DFT results

| crystal | space group | case | lab value | theory | remark | result |
|---|---|---|---|---|---|---|
| Cs2PbF6 | P-3m1 | - | - | PET-MAD-S 1.6+D3(BJ) (machine-learned potential) | - | formation energy -2.71 eV/atom |
| NaCuZrTe3 | Pnma | - | - | HISS | - | theoretical band gap 0.89 eV |
| Mg2Rh | I4/mmm | (110) surface, 6.7 Å film | - | rVV10 | - | density of states within about 0.2 eV of the Fermi level 0.502 states/eV per atom |
| In3Ga3S2Se4 | P3m1 | - | - | DFT-LDA | - | theoretical widest gap near the Fermi level 0.384 eV; theoretical gap between filled and empty levels 0.384 eV |
| Nb2W2Mo3C7 | P3m1 | - | - | GGA-PBEsol | - | density of states within about 0.4 eV of the Fermi level 0.363 states/eV per atom; shear modulus (Hill average) 215.0 GPa; Young's modulus (Hill average) 536.3 GPa; elastic constant C11 595.1 GPa; elastic constant C12 240.6 GPa; elastic constant C13 166.8 GPa |
| Cs2AgCuO4 | Amm2 | (010) surface, 13.0 Å film | - | r²SCAN | - | ionization potential 3.83 eV |
| BaCuSnSb | Cmcm | - | - | r2SCAN+rVV10 | - | density of states within about 0.2 eV of the Fermi level 0.357 states/eV per atom |
| ZrS3 | P2_1/m | Co replacing S (site 1 of 3), substitution level 1/24 | undoped ZrS3 (monoclinic, P21/m): optical gap 2.17 eV (single crystal, optical transmission) | HSE | doubtful | theoretical widest gap near the Fermi level 0.529 eV |